Computed values

According to r²SCAN, triclinic RuZnAg2O4 in P-1, #2 has a decomposition energy (negative if stable) of 16 meV/atom and a cohesive energy of 4.01 eV per atom.

At the r²SCAN level, monoclinic Al5CaP3 in Pm, #6 shows a decomposition energy (negative if stable) of 56 meV/atom and a DOS at EF of 0.10 per eV per atom.

At the r²SCAN level, trigonal ordered Sn0.8Si0.2 in P3, #143 shows a decomposition energy (negative if stable) of 67 meV/atom and a DOS at EF of 0.07 per eV per atom.

According to r2SCAN+rVV10, orthorhombic TaAgSb2S6 in Pmc21, #26 has a decomposition energy (negative if stable) of 43 meV/atom.

At the r2SCAN+rVV10 level, monoclinic SnZn2Sb2 in C2/m, #12 shows a decomposition energy (negative if stable) of 25 meV/atom and a DOS at EF of 0.01 per eV per atom.

At the r2SCAN+U level, rhombohedral Mn6NiMg7O14 in R-3, #148 shows a decomposition energy (negative if stable) of 24 meV/atom.

According to r2SCAN+U+rVV10, trigonal Rh3GaFeCu3O9 in P3m1, #156 has a decomposition energy (negative if stable) of 25 meV/atom.

According to r²SCAN, cubic Ir3HoB in Pm-3m, #221 (remark: with spin-orbit coupling) has a decomposition energy (negative if stable) of 44 meV/atom.